Calculated properties

Calculations on K2LiBe2F7 (P-42_1m) with DFT-r2SCAN yield a distance to the next valence band of 0.00 eV.
With DFT-r2SCAN, we obtain for NaSc(BH4)4 (Cmcm) a hole mass (along a) of 4.0 m_e, a hole mass (along c) of 4.0 m_e and a hole mass (along b) of 4.5 m_e.